Simulation summary

Ta on the Al site in wurtzite aluminium nitride (P6_3mc) (charge 0, spin 1, about C3v symmetry, nucleus: Al with 4 N at 1.87 to 1.92 Å, 2.88 Å from the atom with the most spin, mean of 3 alike) was studied in DD-PBE0 on HSE06 geometries (remark: the isotropic part lacks core polarization), where its isotropic component of the aluminum-27 hyperfine interaction equals 11.7 MHz and its ²⁷Al anisotropic hyperfine constant b (A∥ = a + 2b) equals -0.27 MHz.